Computed values

compound & case & method & remark & result \\
\hline
amorphous In-Ga-O with In:Ga = 1:5 & O atom (bonded to 1 In and 2 Ga; 3.09 Å from the defect) at an O vacancy (charge +2; the missing O was bonded to 1 In and 2 Ga; nearest metals Ga at 2.2 Å, Ga at 2.4 Å, Ga at 2.8 Å, Ga at 2.8 Å and In at 2.9 Å) & r2SCAN & not checked against measurements; a learned potential made the glass; without the cell's charged background, about 0.2 eV higher per unit of positive charge; with the core hole its sign may differ & O 1s BE shift (initial state only) vs. mean O BE of the defect-free film -0.50 eV; initial-state ΔBE(O 1s) vs. the same atom without the defect 0.21 eV \\
amorphous In-Zn-O with In:Zn = 1:3 & O atom (bonded to 2 In and 2 Zn; 3.17 Å from the defect) at an O vacancy holding one H (charge +1; as H on metal; the missing O was bonded to 1 In and 3 Zn; nearest metals Zn at 1.8 Å, Zn at 2.0 Å, In at 2.4 Å, Zn at 2.5 Å and Zn at 3.0 Å) & r2SCAN & not checked against measurements; a learned potential made the glass; without the cell's charged background, about 0.2 eV higher per unit of positive charge; with the core hole its sign may differ & O 1s BE shift (initial state only) vs. mean O BE of the defect-free film 0.23 eV; initial-state ΔBE(O 1s) vs. the same atom without the defect 0.12 eV \\
amorphous In-Zn-O with In:Zn = 1:5 & O atom (bonded to 2 In and 2 Zn; 3.54 Å from the defect) at an O vacancy (charge +2; the missing O was bonded to 4 Zn; nearest metals Zn at 2.1 Å, Zn at 2.4 Å, Zn at 2.5 Å, Zn at 3.1 Å and Zn at 3.2 Å) & r2SCAN & not checked against measurements; a learned potential made the glass; includes a lasting rearrangement of the glass; without the cell's charged background, about 0.2 eV higher per unit of positive charge; with the core hole its sign may differ & O 1s BE shift (initial state only) vs. mean O BE of the defect-free film 0.37 eV; initial-state ΔBE(O 1s) vs. the same atom without the defect 0.46 eV \\
amorphous In2O3 & O atom (bonded to 3 In; 3.60 Å from the defect) at an O vacancy holding one H (charge +1; as H on metal; the missing O was bonded to 4 In; nearest metals In at 2.2 Å, In at 2.3 Å, In at 2.3 Å, In at 2.6 Å and In at 3.9 Å) & r2SCAN & not checked against measurements; a learned potential made the glass; without the cell's charged background, about 0.2 eV higher per unit of positive charge; with the core hole its sign may differ & O 1s BE shift (initial state only) vs. mean O BE of the defect-free film 0.01 eV; initial-state ΔBE(O 1s) vs. the same atom without the defect 0.06 eV \\
amorphous In-Zn-O with In:Zn = 2:1 & O atom (bonded to 3 In and 1 Zn; 3.81 Å from the defect) at interstitial H (charge +1; as a hydroxyl; nearest metals Zn at 2.4 Å, In at 2.6 Å, In at 2.8 Å, In at 2.8 Å and In at 3.4 Å) & r2SCAN & not checked against measurements; a learned potential made the glass; includes a lasting rearrangement of the glass; without the cell's charged background, about 0.2 eV higher per unit of positive charge; with the core hole its sign may differ & O 1s BE shift (initial state only) vs. mean O BE of the defect-free film -0.08 eV; initial-state ΔBE(O 1s) vs. the same atom without the defect 0.04 eV \\
a-In–Ga–Zn–O with cation ratio In:Ga:Zn = 1:4:1 & O atom (bonded to 2 Ga and 2 Zn; 2.56 Å from the defect) at interstitial H (charge -1; as a hydroxyl; nearest metals Ga at 2.3 Å, Ga at 2.4 Å, Ga at 2.6 Å, Ga at 2.7 Å and Ga at 2.8 Å) & r2SCAN & not checked against measurements; a learned potential made the glass; metals trap two of the electrons, and in HSE06 such forms are almost never as stable as charge +1; includes a lasting rearrangement of the glass; without the cell's charged background, about 0.2 eV higher per unit of positive charge; with the core hole its sign may differ & O 1s BE shift (initial state only) vs. mean O BE of the defect-free film 0.22 eV; initial-state ΔBE(O 1s) vs. the same atom without the defect -0.13 eV \\
amorphous In-Ga oxide (In:Ga = 2:1) & O atom (neighbours Ga at 1.85 Å (which has 4 O), In at 2.08 Å (5 O), In at 2.31 Å (5 O); 2.19 Å from the defect) at an O vacancy (charge +2; the missing O was bonded to 2 In and 2 Ga; nearest metals In at 2.1 Å, Ga at 2.2 Å, In at 2.2 Å, Ga at 2.5 Å and Ga at 3.7 Å) & r2SCAN & not checked against measurements; a learned potential made the glass; without the cell's charged background, about 0.2 eV higher per unit of positive charge; with the core hole its sign may differ & O 1s BE shift (initial state only) vs. mean O BE of the defect-free film 0.59 eV; initial-state ΔBE(O 1s) vs. the same atom without the defect 1.06 eV \\
amorphous In-Ga oxide (In:Ga = 1:1) & O atom (bonded to 2 In and 2 Ga; 3.42 Å from the defect) at an O vacancy (charge +2; the missing O was bonded to 3 In and 1 Ga; nearest metals In at 2.0 Å, In at 2.1 Å, Ga at 2.3 Å, In at 2.5 Å and Ga at 3.3 Å) & r2SCAN & not checked against measurements; a learned potential made the glass; without the cell's charged background, about 0.2 eV higher per unit of positive charge; with the core hole its sign may differ & O 1s BE shift (initial state only) vs. mean O BE of the defect-free film 0.17 eV; initial-state ΔBE(O 1s) vs. the same atom without the defect 0.09 eV \\
a-In–Ga–Zn–O with cation ratio In:Ga:Zn = 3:2:1 & O atom (bonded to 2 In and 1 Ga; 3.79 Å from the defect) at an O vacancy holding one H (charge -1; as H on metal; the missing O was bonded to 1 In and 2 Ga; nearest metals Ga at 1.8 Å, In at 2.4 Å, Ga at 2.8 Å, In at 3.4 Å and Ga at 3.5 Å) & r2SCAN & not checked against measurements; a learned potential made the glass; it may ionize in a larger cell; metals trap two of the electrons, and in HSE06 such forms are almost never as stable as charge +1; without the cell's charged background, about 0.2 eV higher per unit of positive charge; with the core hole its sign may differ & O 1s BE shift (initial state only) vs. mean O BE of the defect-free film 0.26 eV; initial-state ΔBE(O 1s) vs. the same atom without the defect 0.20 eV \\
amorphous In-Ga-Zn oxide (In:Ga:Zn = 1:2:1) & O atom (bonded to 1 In, 2 Ga and 1 Zn; to 1 In and 2 Ga without the defect; 3.66 Å from the defect) at an O vacancy (charge +2; the missing O was bonded to 2 Ga and 2 Zn; nearest metals Ga at 2.1 Å, Zn at 2.2 Å, Zn at 2.5 Å, Ga at 2.6 Å and Ga at 3.4 Å) & r2SCAN & not checked against measurements; a learned potential made the glass; without the cell's charged background, about 0.2 eV higher per unit of positive charge; with the core hole its sign may differ & O 1s BE shift (initial state only) vs. mean O BE of the defect-free film 0.84 eV; initial-state ΔBE(O 1s) vs. the same atom without the defect 0.61 eV \\
amorphous Ga-Zn-O with Ga:Zn = 1:2 & O atom (neighbours Ga at 1.85 Å (which has 4 O), Zn at 2.02 Å (4 O), Zn at 2.07 Å (4 O), Zn at 2.15 Å (5 O)), defect-free, melt-quenched sample 3 & r2SCAN & not checked against measurements; a learned potential made the glass & O 1s BE shift (initial state only) vs. mean O BE of the defect-free film 0.28 eV \\
InGaZnO₄ in the amorphous state & O atom (bonded to 2 In, 1 Ga and 1 Zn; 3.46 Å from the defect) at an O vacancy (charge +2; the missing O was bonded to 1 In, 1 Ga and 2 Zn; nearest metals Zn at 1.9 Å, Ga at 2.0 Å, Zn at 2.4 Å, In at 2.5 Å and Ga at 3.2 Å) & r2SCAN & not checked against measurements; a learned potential made the glass; without the cell's charged background, about 0.2 eV higher per unit of positive charge; with the core hole its sign may differ & O 1s BE shift (initial state only) vs. mean O BE of the defect-free film 0.13 eV; initial-state ΔBE(O 1s) vs. the same atom without the defect -0.27 eV \\